Calculated properties

Cs2Rb2Na8AsP3 (Fmm2) was studied in r2SCAN (remark: doubtful), where its direction-averaged hole mass mh (harmonic mean) equals 1.251 m_0.
In2Rb2Se3S (Pm, no. 6) was studied in r2SCAN (remark: doubtful), where its direction-averaged hole mass mh (harmonic mean) equals 0.713 m_0.
SrBaNaO6I (F-43m, no. 216) was studied in LDA, where its direction-averaged hole mass mh (harmonic mean) equals 1.488 m_0, its arithmetic mean of the Voigt and Reuss shear moduli equals 58.16 GPa, its Young's modulus E in the Hill approximation equals 146.5 GPa, its frequency of the highest optical mode at Γ in the computed cell equals 752.7 cm^-1, its Voigt-Reuss-Hill Poisson ratio ν_VRH equals 0.259 and its polycrystalline longitudinal sound velocity equals 5.522 km/s.
Within LDA, SrSiF (C2/m, no. 12) (remark: doubtful) is found to have a direction-averaged hole mass mh (harmonic mean) of 1.070 m_0.
LiSb3O4Cl2 (Amm2) was studied in PBEsol, where its direction-averaged hole mass mh (harmonic mean) equals 0.834 m_0, its arithmetic mean of the Voigt and Reuss shear moduli equals 27.06 GPa, its Young's modulus E in the Hill approximation equals 69.86 GPa, its Voigt-Reuss-Hill Poisson ratio ν_VRH equals 0.291 and its polycrystalline longitudinal sound velocity equals 4.194 km/s.
Within rVV10, a 2D slab of Ga2Mg2S5 (P-3m1, no. 164) (thickness of 2 layers) is found to have a direction-averaged hole mass mh (harmonic mean) of 0.584 m_0.
Be2HgZn3S6 (C2) was studied in MS1, where its direction-averaged hole mass mh (harmonic mean) equals 0.534 m_0.
TaCaNO2 (I4/mcm, no. 140) was studied in r2SCAN+D3(BJ), where its direction-averaged hole mass mh (harmonic mean) equals 0.395 m_0.